Calculations on an O atom (bonded to 1 In, 1 Ga and 1 Zn; to 2 In, 1 Ga and 1 Zn without the defect; 3.47 Å from the defect) at an O vacancy holding two H (charge 0; as two H on metals; the missing O was bonded to 3 In and 1 Ga; nearest metals Ga at 1.9 Å, In at 2.3 Å, In at 2.4 Å, In at 2.8 Å and In at 3.6 Å) in a-InGaZnO<sub>4</sub> at a low density of 5.53 g/cm³ with r2SCAN (remark: such values missed their lab check; a learned potential made the glass; includes a lasting rearrangement of the glass) yield a ¹⁷O quadrupolar coupling constant C_Q of 3.51 MHz and a quadrupolar asymmetry parameter η<sub>Q</sub> of 0.67.